Calculated properties

dissociation of adsorbed SiH4 into adsorbed SiH3 and H on O-precovered Mo(110) (10.7 O atoms per nm²), slab cell with a surface area of 1.12 nm² / harmonic transition-state theory on r2SCAN+rVV10//rev-vdW-DF2 (remark: the same calculation in rev-vdW-DF2 missed its lab check on clean surfaces' barriers; an adsorbed state may be short-lived; it may split as it lands; the layer has a lower arrangement that the search missed) / log₁₀ of the forward rate constant k_f (s⁻¹) at 200 °C 7.1 / log₁₀ of the forward rate constant k_f (s⁻¹) at 300 °C 8.0 / log₁₀ of the forward rate constant k_f (s⁻¹) at 400 °C 8.6